Computed values

Compound & Space group & Case & Method & Result \\
\hline
Ag8Cd3AuGe4Te12Se4 & Cm & (11-1) surface & r2SCAN+rVV10 & E_surf 0.44 J m⁻² \\
CaAgAsO4 & Pnma, No. 62 & - & DFT-r2SCAN & formation enthalpy -1.83 eV per atom \\
GaCrO3 & R-3, No. 148 & neutral V_O & r2SCAN+U & ΔM_tot per vacancy 0.00 μ_B \\
BiInO3 & Pna21 & - & the study of doping limits (r2SCAN+rVV10, against HSE06's band edges) & n-type Fermi-level limit below EC 1.33 eV; p-type dopability limit above the valence band edge 0.99 eV \\
rock-salt CrN & Fm-3m, No. 225 & - & r2SCAN+U & net magnetic moment μ 0.00 μB per atom \\
Mg2ZnS3 & Cmc21 & (010) surface & DFT-r2SCAN & E_surf 0.58 J m⁻² \\
Hg5In2S8 & I-4m2 & - & DFT-r2SCAN & formation enthalpy -0.39 eV per atom \\
RbK2ScV2O8 & P-3m1 & (0001) surface, atoms: as cut & band alignment in G0W0 (on r2SCAN's bands) & E_vac − E_VBM at the G0W0 level 7.26 eV; depth of the G0W0 quasiparticle conduction band edge below the vacuum level 1.60 eV \\
Eu4Sb2O & I4/mmm, No. 139 & - & DFT-r2SCAN & volume per atom 28.5 Å3/atom \\
Co3N & P6_322, No. 182 & isolated Cu impurity & DFT-r2SCAN & copper heat of solution 0.43 eV; heat of solution of copper at its solubility limit 0.43 eV; ΔV per Cu atom 0.9 Å3; ΔH_sol(saturation) − ΔH_sol(elemental reference) 0.00 eV \\
PbIBr & Pnma & - & r2SCAN+rVV10 & volume per atom 33.6 Å3/atom \\
InB3O6 & P63mc & (11-20) surface & DFT-r2SCAN & E_surf 0.62 J m⁻² \\